DFT results

m-ZrO2 (100) slab in vacuum (P21/c, 6 cation layers), with 2 × (O added as a peroxide) on each face per 28 Å² cell by r²SCAN+rVV10 (remark: not checked against measurements) → average surface M–O_4c bond length 2.20 angstrom, mean net Bader charge of surface O coordinated to 4 metal atoms -1.36 e, mean bond length of peroxide O bound to 1 cation (at the surface) 1.97 Å, mean Bader charge of peroxide O bound to 1 cation (at the surface) -0.58 e, mean bond length of peroxide O bound to 2 cations (at the surface) 2.16 Å, mean Bader charge of peroxide O bound to 2 cations (at the surface) -0.65 e
P-doped amorphous SiO2 (PSG) with eight Si atoms for every P atom (simulation cell Si32P4O74), reaction P-O + HCl → P-Cl + H-O of one molecule with one P-O bond, at one 1.6 Å bond picked for a low transition state, with the attacked P bonded to 4 O, and the leaving O to 2 P at an angle of 133° to the bond by PBE0-D3(BJ) on r²SCAN+rVV10 geometries (remark: the glass is a bond-switching model) → computed supercell bandgap at the Γ point prior to insertion of the molecule 7.79 eV, computed Γ-point electronic gap of the cell in the initial state (molecule in place, not yet reacted) 7.53 eV, computed zone-centre energy gap of the cell at the product geometry 7.52 eV
InGaZnO4 (amorphous), O atom (neighbours Ga at 1.85 Å (which has 4 O), Zn at 1.97 Å (4 O), Ga at 2.09 Å (5 O), Zn at 2.11 Å (6 O); 2.4 Å from the defect) at interstitial H (charge 0; as H on metal; nearest metals Zn at 1.7 Å, Ga at 2.2 Å, Zn at 2.8 Å, Ga at 2.8 Å and Ga at 3.0 Å) by LAK on r²SCAN geometries (remark: a learned potential made the glass; this form is never the stable one in HSE06) → site-projected s spin magnetisation (PAW sphere) 0.003 electrons, p-projected spin density integrated over the atomic PAW sphere 0.056 electrons
α-cristobalite SiO2(101) surface with a single-silanol density of 4.9 nm⁻², reaction O-SiH3* + H2O2 → O-SiH2(OH)* + H2O (oxidant's insertion; following O-H* + SiH3(NiPr2) → O-SiH3* + HNiPr2; the grafted Si is bonded to one O of the surface), 1.63 nm² cell by ωB97M-V//r²SCAN+rVV10 (remark: not checked against measurements) → energy of adsorption before reaction, with negative values for bound states -0.66 eV, reaction energy ΔE, separated reactants → separated products -5.07 eV, pre-desorption reaction energy, from separated reactants to adsorbed products -5.46 eV, product desorption energy 0.39 eV
wurtzite AlN containing 25 at.% yttrium relative to total cations, stress-free, one quasi-random Al36Y12N48 cell, lowest unconstrained path found for polarization reversal in 48 formula units by DFT-LDA (remark: not checked against measurements) → ferroelectric switching barrier 62.9 meV per formula unit
Si2N2O (Cmc21), Co on Si's site, in its lowest form at each charge by DD-r²SCAN (remark: the supercell may bias an open shell's anisotropy; not checked against measurements) → lowest eigenvalue of the elastic dipole tensor in charge state 0 (positive for lattice expansion) 3.6 eV, intermediate eigenvalue of the elastic dipole tensor in charge state 0 (positive for lattice expansion) 6.3 eV, largest principal value of the elastic dipole tensor in charge state 0 (positive for lattice expansion) 7.5 eV
K adatom on free-standing monolayer h-BN by rev-vdW-DF2 (remark: the conduction band edge is a weakly bound state; such values missed their lab check) → E_CBM - E(+/0) 1.99 eV
Al2Y (Fd-3m), interstitial Y, in an open site, not as a dumbbell, lowest such form found by PBEsol + dilute-defect thermodynamics with r²SCAN vibrations (remark: not checked against measurements) → log10 of the equilibrium defect site fraction (per lattice site) at 400 °C, on-stoichiometry -39.0, log₁₀ of the thermal-equilibrium defect concentration per lattice site at 400 °C for an 0.2 at.% Al excess -44.6, log₁₀ of the thermal-equilibrium defect concentration per lattice site at 400 °C for an 0.2 at.% Y excess -33.3
tetragonal (P42/nmc) ZrO2 with Ge on 3.12% of the cation sites and uncompensated vacancies on 1.56% of the O sites, stress-free, one quasi-random Zr31GeO63 cell by DFT (PBEsol) (remark: not checked against measurements) → tr(ε∞)/3 5.65
Al(CH3CH(CH2)CH3)2Cl adsorbed on Al-terminated Al3Ta(110) by detailed balance with unit sticking on optB88-vdW//rev-vdW-DF2 (remark: the same calculation in rev-vdW-DF2 missed its lab check on binding energies; a pose with a barely broken bond is lower; some starts fell apart, so it may be short-lived) → desorption rate constant at 200 °C, log10(k/s⁻¹) 0.3, desorption rate constant at 300 °C, log10(k/s⁻¹) 3.5, desorption rate constant at 400 °C, log10(k/s⁻¹) 5.7
Mn–Mn pair (neutral atoms, isolated), lowest electronic state found, relative to the separate atoms by scalar-relativistic r²SCAN (remark: not checked against measurements) → interaction energy ΔE_int at 1.1 Å 29.17 eV, interaction energy ΔE_int at 1.2 Å 15.70 eV, interaction energy ΔE_int at 1.3 Å 8.404 eV, interaction energy ΔE_int at 1.4 Å 4.777 eV, interaction energy ΔE_int at 1.5 Å 3.229 eV, interaction energy ΔE_int at 1.6 Å 2.670 eV
gaseous Mo(NtBu)2F2, name: bis(tert-butylimido)difluoromolybdenum by B2GP-PLYP-D3(BJ)//ωB97X-D3(BJ) (remark: not checked against measurements; spin-contaminated) → vertical ionization energy 9.43 eV, AIE 8.69 eV
Zr(NMe2)4 adsorbed on Si(100)-(2×1), with one H on each dimer atom, coverage 0.85 per nm², intact by r²SCAN+rVV10 → Bader charge on the adsorbate (net, positive for electron loss) 0.01 e, vacuum level shift ΔE_vac due to adsorption -0.22 eV
ferroelectric Pca2_1 HfO2(001) film sandwiched between V-terminated VN(111) electrodes under short-circuit conditions, 8 cation planes thick, rock-salt VN strained to fit the film, abrupt single-domain model, polarization counted from cubic fluorite by LDA on r²SCAN+rVV10 geometries (remark: the same calculation in HSE06 missed its lab check) → electron SBH at the interface on the tail side of the polarization vector 1.23 eV, n-type Schottky barrier with polarisation pointing towards the interface 1.54 eV, hole SBH at the interface on the tail side of the polarization vector 3.10 eV, Schottky barrier for holes ΦBp (P toward the contact) 2.79 eV
the gas-phase reaction RuOF2 → RuF2 + O by ωB97M(2)//PBE0-D3(BJ) (remark: not checked against measurements; a ground state's spin is unsure; spin-orbit coupling is treated only roughly) → ΔH_rxn at 298 K 455.0 kJ/mol
gaseous NSi2H6, name: disilylaminyl radical by B2GP-PLYP-D3(BJ)//ωB97X-D3(BJ) (remark: not checked against measurements) → vertical ionization energy 9.82 eV, adiabatic ionization energy (AIE) including structural rearrangement of the cation 5.69 eV, vertical electron affinity 2.43 eV, vertical detachment energy of the anion 3.44 eV
Cl-terminated Si0.5Ge0.5(001)-(2×1), pseudomorphically strained to Si (−2.0%), reaction SiCl2(g) + Cl* → SiCl3* (insertion in a surface bond) at a surface Si atom, 2.36 nm² cell by transition-state theory on ωB97M-V//r²SCAN+rVV10 (remark: not checked against measurements; one random arrangement of the alloy) → log10(k/s⁻¹) from the adsorbed state at 800 °C 9.1
N-doped Pca2₁ ZrO2 with N substituting on 3.12% of the anion sublattice and compensating O vacancies on 1.56% of O sites, (001) film at +2% biaxial strain, Zr32O61N2 cell by r²SCAN+rVV10 → effective coordination number (ECN) of Zr 6.5, mean interatomic distance from Zr to its bonded neighbors 2.158 angstrom, effective coordination number (ECN) of O 3.3, mean interatomic distance from O to its bonded neighbors 2.158 angstrom, effective coordination number (ECN) of N 3.8, mean interatomic distance from N to its bonded neighbors 2.149 angstrom
BPSG with an atomic ratio B:P:Si = 3:2:14 (modeled as Si28B6P4O75), one Ne atom, at one cell's bottleneck, in a ring of 5 Si, 1 B, 1 P and 7 O atoms, centred 2.25 Å from the nearest atom of the undisturbed glass, closest contact Ne to B 2.47 Å by r²SCAN+rVV10 (remark: the glass is a bond-switching model) → jump length across the barrier 6.1 angstrom, maximum host-atom displacement between the endpoints of the migration step 0.0 angstrom, migration energy Em for that individual jump from its shallower side, computed with coarser settings 0.33 eV, ETS − E(deeper site) for that single hop at coarser settings 0.33 eV
clean Ru(0001) surface, reaction Hf(MeCp)2Me(OMe) → Hf(MeCp)2(OMe)* + Me* (Hf(MeCp)2Me(OMe) = methoxo(methyl)bis(methylcyclopentadienyl)hafnium) at a full inhibitor layer of trimethoxy(propyl)silane (bound by Si(nPr)(OMe)3 → SiC6H15O3* + ½ H2; 1.9 per nm²), 1.57 nm² cell by rev-vdW-DF2//r²SCAN+rVV10 (remark: not checked against measurements; an unconfirmed saddle) → transition-state level, with the zero of energy at the separated reactants 1.59 eV, activation energy Ea referenced to the adsorbed state 2.26 eV, transition-state energy difference between the inhibited and uninhibited surfaces (inhibited − uninhibited, each at its best site) 2.79 eV
gaseous SOI2⁺, doublet, rearranged, cation of: diiodooxosulfur by ωB97X-D3(BJ) → S–O interatomic distance 1.426 angstrom, shortest S–I interatomic distance 2.487 angstrom
monoclinic gallia, nearest-neighbor N_O–V_Ga pair, charge -1, spin 1/2, on the Ga site with 4 O at a mean 1.84 Å and the O site with 3 Ga at a mean 1.87 Å, about C1 symmetry, nucleus: Ga with 5 O at 1.89 to 2.05 Å, 3.69 Å from the atom with the most spin by PBEsol on HSE06 geometries (remark: this charge is never the stable one) → CQ(⁶⁹Ga) 21.5 MHz, Voronoi spin population of the atom 0.009 electrons
monoclinic HfO2, space group P21/c, doped with barium (6.25% of cation sites) and containing 3.12% compensating oxygen vacancies, clamped to the polar phase's (001) plane at +2% biaxial strain, in its own lowest orientation, one quasi-random Hf30Ba2O62 cell by DFT (PBEsol) (remark: not checked against measurements) → pseudocubic lattice parameter, shortest axis 5.117 angstrom, length of the middle pseudocubic axis 5.147 angstrom, largest of the three pseudocubic cell lengths 5.379 angstrom
cobalt disilicide (Fm-3m), fluorite-type structure, in tension along [111], other stresses relaxed by r2SCAN meta-GGA (remark: the structure may change to another form before the highest stress; past the first instability in r2SCAN) → volume strain εV in tension at ε = 25% 11.8 %, volume strain εV in tension at ε = 27.5% 13.2 %, volume strain εV in tension at ε = 30% 14.5 %, volume strain εV in tension at ε = 32.5% 15.6 %, volume strain εV in tension at ε = 35% 16.5 %, volume strain εV in tension at ε = 37.5% 16.6 %